Computed values

CH3OH* → CH2OH* + H* on EtCp-precovered Rh(111) (1.9 EtCp/nm²), surface cell area 1.57 nm²
functional: r²SCAN+rVV10//rev-vdW-DF2
remark: not checked against measurements; the slab's lower magnetic state isn't used
reaction energy E_rxn, non-interacting separate adsorbates: -0.18 eV

amorphous La2Hf2O7, reaction La-O + H2O → La-OH + H-O of one molecule with one La-O bond, at one 2.5 Å bond picked for a low product, with the attacked La bonded to 7 O, and the leaving O to 2 Hf and 1 La at angles of 105° and 108° to the bond
functional: r²SCAN on r²SCAN+rVV10 geometries
remark: the same calculation in r2SCAN+rVV10 missed its lab check on reaction energies; a learned potential made the glass; other bonds change too; the search is unsure in glasses with a metal; the attacked bond doesn't fully break; the energy may include a settling of the glass
ΔE_rxn (vs. free molecule + empty glass, negative = favourable): -1.55 eV

splitting of surface-bound N2H4 into 2 surface-bound NH2 fragments on the (321) face of molybdenum already carrying 3.6 N(CH3)2 per square nanometer, surface cell area 1.11 nm²
functional: rev-vdW-DF2
remark: not checked against measurements
reaction energy E_rxn, non-interacting separate adsorbates: -3.13 eV

reaction Hf(N(CH3)2)2(NH2)(Cp)* → Hf(N(CH3)2)(NH2)(Cp)* + N(CH3)2* on Hf/N-terminated HfN(100)
functional: r²SCAN+rVV10//rev-vdW-DF2
remark: this method puts whole depositions too far uphill
reaction energy E_rxn, non-interacting separate adsorbates: -0.13 eV

otherwise chlorine-terminated Si(001)-2×1 surface, reaction F* + H* → HF(g) (recombinative desorption) at the two atoms of one dimer (Ge-F and Ge-H), 2.36 nm² supercell
functional: HSE06-D3(BJ)//r²SCAN+rVV10 with a ωB97M-V cluster correction
remark: not checked against measurements
energy of reaction including desorption of the gaseous product: 1.77 eV
surface reaction energy before desorption of the gaseous product: 1.39 eV
volatile by-product desorption energy: 0.38 eV

the reaction CH3CH2OH* → CH2CH2OH* + H* on Ru(0001) precovered with 1.3 hfac per nm², 1.59 nm² cell, hfac: hexafluoroacetylacetonate
functional: rev-vdW-DF2
remark: not checked against measurements
reaction energy E_rxn, non-interacting separate adsorbates: -0.14 eV

the reaction Cu(dmap)2* → Cu(CH3N(CH3)CH2C(CH3)O)(dmap)* + H* on Al/Cu-terminated η2-CuAl(001) (axes b < c < a), dmap: 1-dimethylamino-2-propoxide
functional: rev-vdW-DF2
remark: this method puts whole depositions too far uphill
reaction energy E_rxn, non-interacting separate adsorbates: 0.67 eV

surface reaction CH2N(CH)CH2CH2N_ads → CHN(CH)CH2CH2N_ads + H_ads on CoSi2(110), Co/Si termination
functional: optB88-vdW//rev-vdW-DF2
remark: not checked against measurements
reaction energy E_rxn, non-interacting separate adsorbates: 0.00 eV

surface reaction ZrI4* + AlI3* → AlI4* + ZrI3* on Al-terminated D0_23-ZrAl3(110)
functional: rev-vdW-DF2
remark: this method puts whole depositions too far uphill
reaction energy E_rxn, non-interacting separate adsorbates: 1.42 eV

surface reaction CH3OH(ads) → CH3(ads) + OH(ads) on CH2CHCH2-covered Ir(111) (2.9 CH2CHCH2 per nm²), surface cell area 1.03 nm²
functional: optB88-vdW//rev-vdW-DF2
remark: not checked against measurements
reaction energy E_rxn, non-interacting separate adsorbates: -0.11 eV

Ge(111) with a monolayer of H (one on each outermost Ge atom), etch step (*Ge)SiHF2 + HF(g) + H2O(g) → *GeH + H2O(g) + SiHF3(g) (HF breaking the last Si-Ge back bond, with H2O as the proton's relay), 1.25 nm² surface cell
functional: HSE06-D3(BJ)//r²SCAN+rVV10 with a ωB97M-V cluster correction
remark: not checked against measurements; other bonds change too
reaction energy ΔEr (free reactants → free products): -1.24 eV
E(adsorbed products) − E(separated reactants): -1.63 eV
energy required to desorb both gaseous products: 0.39 eV

CH3CCH2(a) → CH3CCH(a) + H(a) on the Al-terminated (10-11) face of Ni2Al3
functional: r²SCAN+rVV10//rev-vdW-DF2
remark: not checked against measurements
reaction energy E_rxn, non-interacting separate adsorbates: -0.32 eV

CH3C(CH)OH(a) → CH3C(CH)O(a) + H(a) on the Al-terminated (100) face of NiAl
functional: RPBE//rev-vdW-DF2
remark: not checked against measurements
reaction energy E_rxn, non-interacting separate adsorbates: -1.52 eV

SiI4(a) → SiI3(a) + I(a) on the Si-terminated (110) face of Mo5Si3
functional: rev-vdW-DF2
remark: not checked against measurements
reaction energy E_rxn, non-interacting separate adsorbates: -0.57 eV

NH3* + O* → NH2* + OH* on the Si-terminated (021) surface of ZrSi2, indexed with axes c < a < b
functional: r²SCAN+rVV10//rev-vdW-DF2
remark: not checked against measurements
reaction energy E_rxn, non-interacting separate adsorbates: -0.69 eV

reaction acac* → CH3C(CH)O* + CH3CO* on Al/Ru-terminated RuAl(110), acac: acetylacetonate
functional: optB88-vdW//rev-vdW-DF2
remark: not checked against measurements
reaction energy E_rxn, non-interacting separate adsorbates: -0.30 eV